the reaction HCHO* → HCO* + H* on W(110) was studied in harmonic transition-state theory on optB88-vdW//rev-vdW-DF2 (remark: the same calculation in rev-vdW-DF2 missed its lab check on barriers), where its log10 of the forward rate constant in s⁻¹ (200 °C) equals 10.2, its log10 of the forward rate constant in s⁻¹ (300 °C) equals 10.7, its log10 of the forward rate constant in s⁻¹ (400 °C) equals 11.1, its log10 of the backward rate constant in s⁻¹ (300 °C, per site at unit coverages) equals 5.0 and its log10 of the reaction probability per collision from the gas (300 °C) equals 0.0.
the reaction Ti(N(CH3)2)2Cl* → Ti(N(CH3)2)2* + Cl* on N/Ti-terminated TiN(100) was studied in harmonic transition-state theory on rev-vdW-DF2 (remark: this method missed its lab check on barriers), where its log10 of the forward rate constant in s⁻¹ (200 °C) equals 2.2, its log10 of the forward rate constant in s⁻¹ (300 °C) equals 4.1, its log10 of the forward rate constant in s⁻¹ (400 °C) equals 5.4 and its log10 of the backward rate constant in s⁻¹ (300 °C, per site at unit coverages) equals 9.9.
Within harmonic transition-state theory on r²SCAN+rVV10//rev-vdW-DF2, splitting of Rh(PF3)2* into co-products Rh(PF3)* and PF3* on the (211) face of rhodium (remark: the same calculation in rev-vdW-DF2 missed its lab check on barriers; the saddle is mainly another motion than the bond's breaking; the slab's lower magnetic state isn't used) is found to have a log10 of the forward rate constant in s⁻¹ (200 °C) of 11.6, a log10 of the forward rate constant in s⁻¹ (300 °C) of 11.7, a log10 of the forward rate constant in s⁻¹ (400 °C) of 11.8 and a log10 of the backward rate constant in s⁻¹ (300 °C, per site at unit coverages) of 10.5.
Within harmonic transition-state theory on optB88-vdW//rev-vdW-DF2, the reaction Ni(dmap)* → Ni(CH3N(CH3)CHCH(CH3)O)* + H* on Ni/Si-terminated NiSi(111) (dmap: 1-dimethylamino-2-propoxide) (remark: the same calculation in rev-vdW-DF2 missed its lab check on barriers) is found to have a log10 of the forward rate constant in s⁻¹ (200 °C) of -3.3, a log10 of the forward rate constant in s⁻¹ (300 °C) of -0.4, a log10 of the forward rate constant in s⁻¹ (400 °C) of 1.6 and a log10 of the backward rate constant in s⁻¹ (300 °C, per site at unit coverages) of 0.3.
Within harmonic transition-state theory on optB88-vdW//rev-vdW-DF2, the reaction IrO(chd)* → Ir(chd)* + O* on Ir(211) (chd: 1,3-cyclohexadiene) (remark: the same calculation in rev-vdW-DF2 missed its lab check on barriers; the saddle has no imaginary mode on a rigid slab) is found to have a log10 of the forward rate constant in s⁻¹ (200 °C) of 9.4, a log10 of the forward rate constant in s⁻¹ (300 °C) of 10.0, a log10 of the forward rate constant in s⁻¹ (400 °C) of 10.4 and a log10 of the backward rate constant in s⁻¹ (300 °C, per site at unit coverages) of 1.6.
splitting of CH2NH2* into co-products CH2* and NH2* on the (0001) face of ruthenium was studied in harmonic transition-state theory on RPBE//rev-vdW-DF2, where its log10 of the forward rate constant in s⁻¹ (200 °C) equals 3.2, its log10 of the forward rate constant in s⁻¹ (300 °C) equals 5.2, its log10 of the forward rate constant in s⁻¹ (400 °C) equals 6.6 and its log10 of the backward rate constant in s⁻¹ (300 °C, per site at unit coverages) equals 0.6.
CH3OH_ads → CH3O_ads + H_ads on silicon-terminated TaSi2(10-12) was studied in harmonic transition-state theory on optB88-vdW//rev-vdW-DF2 (remark: the same calculation in rev-vdW-DF2 missed its lab check on barriers; the surface itself rearranges), where its log10 of the forward rate constant in s⁻¹ (200 °C) equals 10.2, its log10 of the forward rate constant in s⁻¹ (300 °C) equals 10.8, its log10 of the forward rate constant in s⁻¹ (400 °C) equals 11.1, its log10 of the backward rate constant in s⁻¹ (300 °C, per site at unit coverages) equals 0.1 and its log10 of the reaction probability per collision from the gas (300 °C) equals -0.8.
Within harmonic transition-state theory on r²SCAN+rVV10//rev-vdW-DF2, *CH3OH + *Br → *CH3O + *HBr on Mo(321) (remark: the same calculation in rev-vdW-DF2 missed its lab check on barriers) is found to have a log10 of the forward rate constant in s⁻¹ (200 °C, per site at unit coverages) of 0.7, a log10 of the forward rate constant in s⁻¹ (300 °C, per site at unit coverages) of 2.8, a log10 of the forward rate constant in s⁻¹ (400 °C, per site at unit coverages) of 4.3 and a log10 of the backward rate constant in s⁻¹ (300 °C, per site at unit coverages) of 11.3.